{"formula": "InNi4Ga3", "sg": "R-3m", "xc": "MACE-MPA-0 (machine-learned potential)", "G_VRH [GPa]": 26.35, "Young's modulus (Voigt–Reuss–Hill average) [GPa]": 73.90, "elastic modulus C11 [GPa]": 213.2, "elastic modulus C12 [GPa]": 115.2, "elastic modulus C13 [GPa]": 103.3, "elastic modulus C33 [GPa]": 124.9}
{"formula": "SnO₂ (tin dioxide)", "sg": "Pbca, No. 61", "xc": "DFT-LDA", "remark": "doubtful: it includes the strain energy of another functional's geometry", "formation energy [eV atom⁻¹]": -1.94, "experiment": "SnO2 (rutile, P42/mnm): formation enthalpy = -138.8 kcal/mol"}
{"formula": "Cd5Zn2Se7", "sg": "R3m", "case": "+1.5% biaxial strain in the (0001) plane, other dimensions held", "xc": "optPBE-vdW", "theoretical E_g [eV]": 0.49}
{"formula": "Co₃PdNi₂", "sg": "P2/m, No. 10", "xc": "r2SCAN+rVV10", "near-Fermi-level density of states (DOS, window half-width ≈ 0.2 eV) [states/eV per atom]": 0.702, "spin polarisation near the Fermi level [%]": -62.26, "largest local spin magnetic moment μ_spin [Bohr magnetons]": 2.049}